First-principles data

Ru6Nb5Ta [No. 71], (001) slab, 12.6 Å thick layer by GGA-PBEsol => density of states N(E) averaged over approximately EF ± 0.2 eV 0.902 states/eV per atom
AuScY2 [No. 44], (010) slab, 12.7 Å thick layer by MS-B86bl => density of states N(E) averaged over approximately EF ± 0.2 eV 1.374 states/eV per atom
Al2GaNiPd2Hf3, slab model of the (010) surface, ~12 Å slab cut parallel to {10-10} of the hexagonal parent structure, with Pt occupying the outermost Pd sites by r²SCAN => density of states N(E) averaged over approximately EF ± 0.2 eV 0.500 states/eV per atom
Ag3Pd2Mg3 [No. 189], (10-10) slab, 6.3 Å thick layer by GGA-PBEsol (remark: doubtful) => density of states N(E) averaged over approximately EF ± 0.2 eV 0.344 states/eV per atom
BaIrO3 [P63mc], (11-20) surface, 11.4 Å film by optB88-vdW => density of states N(E) averaged over approximately EF ± 0.2 eV 0.458 states/eV per atom
Cu4As [I4/m], (110) surface, 8.2 Å film by r²SCAN+D3(BJ) => density of states N(E) averaged over approximately EF ± 0.2 eV 0.326 states/eV per atom
NbTiCN [No. 12], (100) slab, 8.7 Å thick layer by HSE => density of states N(E) averaged over approximately EF ± 0.2 eV 0.310 states/eV per atom
Co2CaSi2, slab model of the (100) surface, thickness of about 10 Å, with substitution of the outermost Co by Zn by HISS => density of states N(E) averaged over approximately EF ± 0.2 eV 0.342 states/eV per atom
Ni2Ir [No. 139], (001) slab, 15.4 Å thick layer by r²SCAN+rVV10 => density of states N(E) averaged over approximately EF ± 0.2 eV 1.628 states/eV per atom
IrZr2P [No. 11], (001) slab, 7.1 Å thick layer by GGA-PBEsol => density of states N(E) averaged over approximately EF ± 0.2 eV 0.459 states/eV per atom
Al2Ir3Mn [No. 164] by r²SCAN+SOC => density of states N(E) averaged over approximately EF ± 0.2 eV 0.307 states/eV per atom, largest atomic spin magnetic moment 3.746 μB, largest absolute orbital contribution to an atom's magnetic moment 0.049 μB
Ta3W4Mo [P4/mmm], (110) surface, 11.3 Å film by GGA-PBEsol => density of states N(E) averaged over approximately EF ± 0.2 eV 0.688 states/eV per atom